r2SCAN+D3(BJ) predicts that titanium diselenide (TiSe2) [P6_3mc] has a density of states within about 0.2 eV of the Fermi energy of 0.258 states/eV per atom, a G_Hill of 21.60 GPa, a Young's modulus E in the Hill approximation of 54.29 GPa, an energy difference ΔE with respect to the octahedral 1T phase of 6.47 meV per atom and a Hill-averaged Poisson ratio of 0.257.
PBEsol+SOC gives PdCo2Pt5Ni2 [P2/m] a density of states within about 0.2 eV of the Fermi energy of 1.237 states/eV per atom, a maximum atom-resolved spin moment of 1.847 Bohr magnetons and a maximum absolute local orbital moment of 0.088 Bohr magnetons.
AM05+SOC gives MnHg3Se4 [P-43m] (-0.5% biaxial strain in the (111) plane) a density of states within about 0.2 eV of the Fermi energy of 0.051 states/eV per atom, a maximum atom-resolved spin moment of 4.124 Bohr magnetons and a maximum absolute local orbital moment of 0.014 Bohr magnetons.
r2SCAN+rVV10 predicts that WNb3C2N2 [P3m1] has a density of states within about 0.2 eV of the Fermi energy of 0.257 states/eV per atom.
DFT-HSE06 predicts that PtCdIn [P4/nmm] has a density of states within about 0.2 eV of the Fermi energy of 0.407 states/eV per atom.
r2SCAN+rVV10 gives TiMoS2Se2 [P3m1] (-1.5% uniaxial strain along [11-20]) a density of states within about 0.2 eV of the Fermi energy of 0.219 states/eV per atom.
BEEF-vdW gives V3Te4 [C2/m] (+4.5% shear strain between [100] and [010]) a density of states within about 0.2 eV of the Fermi energy of 0.685 states/eV per atom, a spin polarization near the Fermi level of 17.38 % and a maximum atom-resolved spin moment of 1.807 Bohr magnetons.
MS2 predicts that TiAl3-type Pd3In [I4/mmm] (-2% biaxial strain in the (001) plane) has a density of states within about 0.2 eV of the Fermi energy of 0.543 states/eV per atom and an avg. Fermi velocity vF of 5.219 10⁵ m/s.